Computed values

Calculations on the (110) surface of KAlTi2O6 (space group C2/c) (13.5 Å film) with vdW-DF3-opt2 yield a theoretical band gap of 3.9 eV.

With PBEsol, we obtain for Ga<sub>12</sub>Ni<sub>3</sub>Fe (space group Amm2) a volumetric mass density of 7.207 g/cm3, an average distance from each atom to its closest neighbor of 2.358 Å, a lattice constant a of 6.496 Å, a b-axis lattice constant of 8.613 Å, a lattice constant c of 8.801 Å and a mean interatomic distance between nickel and its 9 nearest neighbouring atoms of 2.460 Å.

Calculations on the O<sub>i</sub><sup>×</sup> defect in YLiS<sub>2</sub> (space group I4<sub>1</sub>/amd) (supercell size: 32 atoms) with GW (G0W0 from r2SCAN) yield a theoretical maximum gap around the Fermi energy of 3.439 eV and a theoretical electronic gap between occupied and empty levels of 3.439 eV.

With PBEsol, we obtain for the Nb<sub>Ti</sub> defect in Cu<sub>2</sub>Ti (space group P6/mmm) (1 out of 9) a substitution energy E<sub>sub</sub> of 0.2 eV.